Computed values

crystal	symmetry	system	functional	remark	result
monoclinic ZrO2	P2_1/c	Al_Zr–Ta_Zr, charge +1, spin 1/2, about C1 symmetry, nucleus: O with 3 Zr at 2.04 to 2.19 Å, 2.78 Å from the atom with the most spin	r2SCAN on HSE06 geometries	a lower, rearranged state exists	quadrupole coupling eQVzz/h of ¹⁷O 1.08 MHz; net spin on the atom (in its Voronoi cell) 0.052 electrons
monoclinic Ga2O3	-	In_Ga–Mg_Ga, charge 0, spin 1/2, on the Ga site with 6 O at a mean 2.00 Å and the Ga site with 6 O at a mean 2.00 Å, about C1 symmetry, nucleus: O with 3 Ga at 1.85 to 1.93 Å, 2.75 Å from the atom with the most spin	r2SCAN on HSE06 geometries	-	quadrupole coupling eQVzz/h of ¹⁷O 6.14 MHz; net spin on the atom (in its Voronoi cell) 0.046 electrons
ZrHfO4	Pc	Al_Zr–F_O, polar orthorhombic phase, Hf and Zr in alternate (001) planes, charge +1, spin 1/2, on the O site with 2 Hf and 1 Zr at a mean 2.11 Å, about C1 symmetry, nucleus: O with 1 Al at 1.97 Å, 1 Zr at 2.08 Å, 1 Hf at 2.23 Å and 1 O at 2.27 Å, 2.27 Å from the atom with the most spin	r2SCAN on HSE06 geometries	a lower, rearranged state exists	quadrupole coupling eQVzz/h of ¹⁷O -3.48 MHz; net spin on the atom (in its Voronoi cell) 0.275 electrons
m-HfO2	-	S_O–V_O, charge -1, spin 1/2, on the O site with 3 Hf at a mean 2.08 Å and the O site with 3 Hf at a mean 2.08 Å, about C1 symmetry, nucleus: O with 4 Hf at 2.14 to 2.26 Å, 2.14 Å from the atom with the most spin	PBEsol on HSE06 geometries	this charge is never the stable one; the sign means little, as η is near 1	quadrupole coupling eQVzz/h of ¹⁷O 0.23 MHz